First-principles data

| crystal | case | theory | remark | As Bader charge (ground state) [e] | Bader charge of As with the core hole (hole charge included) [e] |
|---|---|---|---|---|---|
| bare In0.5Ga0.5As(110) | surface As atom (bonded to 2 In, and to O of the adsorbate; 0.2 Å above the adsorbate-free surface's top heavy atom) beside adsorbed atomic O, coverage 0.69 per nm² | r²SCAN on r²SCAN+rVV10 geometries | the alloy is an ordered stand-in; a bond of the surface opens | 0.24 | 0.16 |